At the RPBE//r2SCAN+rVV10 level, the reaction O(g) → O(surface) on initially unpassivated platinum (111) surface with oxygen adsorbed to an areal density of 5.0 atoms/nm² (cell area 0.80 nm²) (remark: r2SCAN+rVV10 missed its lab check; r2SCAN+rVV10's magnetism here may be an artefact) shows a mean reaction energy between zero coverage and this coverage of -3.52 eV.

At the r2SCAN on r2SCAN+rVV10 geometries level, a freestanding (112)-oriented tetragonal HfO$_{2}$ (P42/nmc) thin film with a thickness of 8 cation layers (indexing cell 3.6 Å × 3.6 Å × 5.2 Å, H$_{2}$O uptake of 3 per 36 Å² per side) (remark: not checked against measurements; it may have no barrier to the lower form; only metastable) shows a ΔE vs. bulk m-phase (P21/c) and free H$_{2}$O at 0 K of 80.3 meV per cation.

At the r2SCAN+rVV10 level, a free-standing (010) film of 6 cation layers cut from polar orthorhombic (Pca21) ZrO2 (polar axis c, 1×2 cell, bare) (remark: not checked against measurements) shows a specific surface energy (mean of both faces) of 2.08 J/m², an energy with respect to the bulk monoclinic (P21/c) phase of 613.6 meV per cation, an E$_{rel}$ of the parent crystal (reference: bulk monoclinic P21/c) of 34.8 meV per cation and a magnitude of the vacuum-level offset between the two faces of 0.71 eV.

At the r²SCAN level, a vacancy on the Si sublattice (V$_\text{Si}$) in β-Si$_{3}$N$_{4}$ (total magnetization (μB): 1 for q = -3, 0 for q = -4) (remark: an unsure charge correction; such values missed their lab check) shows a full width at half maximum of the emission band at 0 K for electron capture at charge -3 of 0.60 eV and an emission bandwidth at 0 K for hole capture by a center of charge -4 of 0.51 eV.

At the rev-vdW-DF2//r2SCAN+rVV10 level, B(NMe2)3 adsorbed on hydroxylated α-Al2O3(0001), with 15.3 bridging OH per nm² (molecular adsorption, coverage 0.73 nm⁻²) (remark: not checked against measurements) shows an adsorption energy, defined as E(adsorbate/surface) − E(surface) − E(free adsorbate) of -0.64 eV.

At the TASK level, V_ZnH_2 near the interface of amorphous Al$_{2}$O$_{3}$ on amorphous InGaZn$_{4}$O$_{7}$ (2.4 Å deep in a-InGaZn$_{4}$O$_{7}$, measured from interface 1) (remark: one site in one model; one charge is only metastable; the glass itself may hold the carrier; the same calculation in HSE06 missed its lab check) shows a (+1/0) charge transition level above the VBM of amorphous InGaZn$_{4}$O$_{7}$ of -0.82 eV.

At the rev-vdW-DF2 level, ScCp3 adsorbed on Al/Sc-terminated Al3Sc(111) shows a shortest interfacial C–Sc bond, adsorbate C to surface Sc of 2.54 angstrom, a length of the longest Sc-C bond within the adsorbed species of 2.52 angstrom and a longest C–C bond in the adsorbed species of 1.45 angstrom.

According to ωB97M-V/SMD//B3LYP-D4, the second transition state in the aqueous cleavage of the Si-N bond of Si(CH3)2(NH2)-NHSiH3 (a cluster model of SiCN) by HF (3 further explicit waters, etchant at 1 mol/L, associative path; at this point: H transfer) has a Si(central)–N(leaving) Wiberg index of 0.52, an IAO atomic charge at the Si centre of 1.65 e and an IAO charge on the leaving N of -1.02 e.

According to harmonic transition-state theory on optB88-vdW//rev-vdW-DF2, the reaction HMe-amd* → Me-amd* + H* on Al/Ir-terminated IrAl(110) (HMe-amd: N,N'-dimethylacetamidine, Me-amd: N,N'-dimethylacetamidinate) (remark: the same calculation in rev-vdW-DF2 missed its lab check on barriers) has a log10(k$_{1}$/s⁻¹), forward step, T = 200 °C of 10.8, a log10(k$_{1}$/s⁻¹), forward step, T = 300 °C of 11.4, a log10(k$_{1}$/s⁻¹), forward step, T = 400 °C of 11.9, a log10 of the site-normalized backward rate constant in s⁻¹ at unit coverages, 300 °C of 5.2 and a log10 of the reactive uptake coefficient per gas-surface collision at T = 300 °C of 0.0.

According to GGA-PBEsol, h-BN-like AlN with 8.33% Er substitution on the cation sublattice, layers constrained to be planar (unstressed, disorder represented by a single Al$_{44}$Er$_{4}$N$_{48}$ quasirandom cell) (remark: not checked against measurements) has an E − E$_{wz}$ of 174.6 meV per formula unit.

At the a mean-field microkinetic model on RPBE//rev-vdW-DF2 (worse than guessing on published processes) level, NiSi growth by thermal ALD (Ni(TMEDA)Cl$_{2}$ → SiH$_{4}$ → H$_{2}$) on Ni/Si-terminated NiSi(111) (doses: 10 Pa for 2 s then 100 Pa for 10 s then 100 Pa for 10 s, with 5 s purges, tmeda: tetramethylethylenediamine) (remark: this model missed its lab check; growth from the precursor alone may be false; the model has no sink for the precursor's carbon, so any that stays limits growth; some by-products' volatility is assumed; the precursor may be bound too weakly, as this method favours another spin; self-limited growth; the amount may depend on the film's assumed reach) shows a net growth per cycle of nickel at a deposition temperature of 400 °C of 3.7 atoms/nm² and a net growth per cycle of silicon at a deposition temperature of 400 °C of 2.7 atoms/nm².

According to r2SCAN-D4//PBE0-D3(BJ), the gas-phase reaction Hf(OSiMe3)4 → Hf(OSiMe3)3 + OSiMe3 (remark: not checked against measurements) has a bond dissociation energy at 298 K (as an enthalpy) of 558.8 kJ mol⁻¹.